First-principles data

KNaCdO2 (Pnma, no. 62), temperature: 300
functional: Boltzmann equation in PET-MAD, on a structure that the potential relaxed and DFT didn't
directionally averaged lattice contribution to the thermal conductivity at 300 K (MLFF + BTE): 1.15 W/mK
κL along the highest-κL direction (BTE, MLIP, 300 K): 1.39 W/mK
lowest principal lattice thermal conductivity (LTC) at 300 K from a phonon BTE calculation with a machine learning potential (MLP): 0.81 W/mK
lattice thermal conductivity anisotropy ratio κ_max/κ_min at 300 K (BTE, machine-learned potential): 1.72
average isotopically pure lattice thermal conductivity at 300 K (BTE, machine-learning potential): 1.15 W/mK
average phonon broadening relative to mode frequency at 300 K from the BTE with a machine-learning force field: 4.5 %

RbAuZn (P4/nmm)
functional: PBEsol
bulk resistivity at room temperature: 20.8 μΩ·cm

Li3PS4 (R3m)
functional: r2SCAN
magnetic moment: 0.00 Bohr magnetons per atom

KAlO2 (Ima2, no. 46)
functional: r2SCAN
calculated min. direct gap: 4.60 eV

Ca5MgP4 (Pmn21)
functional: r2SCAN+rVV10
static relative permittivity: 17.1

Pr2Ni5B4 (C2/m, no. 12)
functional: r2SCAN
E_form: -0.47 eV per atom

LiCuAl (Imma, no. 74)
functional: r2SCAN
E_form: -0.18 eV per atom

Hg3Se2Br2 (Pmc21)
functional: HSE06+D3
calculated band gap Eg: 0.75 eV
experiment: Hg3Se2Br2 (phase not stated): band gap 2.22 eV

Na3TmTl4 (Im-3m, no. 229)
functional: r2SCAN
volume per atom: 25.6 Å3/atom

KHg2 (Imma, no. 74)
functional: r2SCAN, for the best-conducting or the mean polarisation
energy of the lowest-lying plasmon mode for the most conducting or the mean polarization: 2.11 eV

SmOBr (R-3m)
functional: r2SCAN+rVV10
ρ_calc: 6.18 g cm⁻³
signed distance to the hull of all other phases (positive above): 52 meV per atom
experiment: SmOBr (P4/nmm): density 6.616 g/cm³

Na2HfSe3 (C2/m, no. 12)
functional: r2SCAN+rVV10
calculated min. direct gap: 2.09 eV

BiBr3 (C2/m)
functional: a fit to the RPA's screening (on r2SCAN's bands)
screening wavenumber: 1.13 Å⁻¹

RbCu2Te2 (I4/mmm)
functional: PBEsol
volume per atom: 25.9 Å3/atom

Hf2PdH2 (I4/mmm, no. 139)
functional: isotropic Eliashberg theory in PBEsol
isotropic Eliashberg Tc: 4.6 K

MgZrHg6 (Fm-3m, no. 225)
functional: PBEsol with the coupling to phonons
electronic specific heat coefficient γ: 17.58 mJ/(mol K²)